Simulation summary

formula & system & method & remark & infrared intensity (per cell, field normal to the surface) [km/mol] \\
\hline
α-cristobalite SiO2(101) with 4.9 single silanols per nm² & band of the bend of OH bonded to Si (the highest in wavenumber of 3 such; one mode per cell) at the reacting site after the step O-SiH2I* + H2O → O-SiH2(OH)* + HI (earlier: SiH2I2 binds at O-H and loses I as HI), 1.6 nm² cell & PBEsol & not checked against measurements; the product may have lower forms & 4.0 \\
hydrogen-terminated silicon (111) with one hydrogen atom on every surface atom & band of the bend of SiH bonded to three Si (10 modes per cell) at the reacting site before the step Si-H* + Hf(NEtMe)4 → Si-Hf(NEtMe)3* + HNEtMe, 1.2 nm² per periodic cell & r2SCAN+rVV10 & not checked against measurements; this method's intensities are noisy on Si and Ge, and weak ones by twofold or more & 1.3 \\